Computed values

rVV10 run on ZnO (P4/nmm) finished: density = 4.896 g/cm³, mean distance to the nearest neighbour = 2.028 Å, lattice constant a = 4.005 Å, lattice constant c = 3.442 Å, mean distance from the Zn site to its 4 nearest neighbours = 2.028 Å; vs experiment: ZnO (zincite, P63mc): density = 5.7 g/cm³
PET-OMat-S (machine-learned potential) run on SnS2, two-dimensional (2D) nanosheet, biaxially strained in plane by +0.75% finished: energy relative to the unstrained cell = 1.179 meV/atom, mean in-plane stress, positive in tension = 0.623 N/m
mBJ run on Zn3InAlO6 (#160) finished: theoretical smallest direct gap = 2.947 eV
DFT (PBEsol) run on BaSrTi2O6 (#225), +1.5% strain applied along the [111] axis finished: lowest optical phonon at the zone centre (negative if imaginary) = -159.9 cm⁻¹